Calculated properties

Crystal; Symmetry; Functional; Mean Hubbard parameter U for the p states of the most electronegative anion (ACBN0) [eV]
CaZn3Ti4O12; Im-3; PBEsol with ACBN0's U's; 7.4
NiWO4; P2/c; PBEsol with ACBN0's U's; 6.3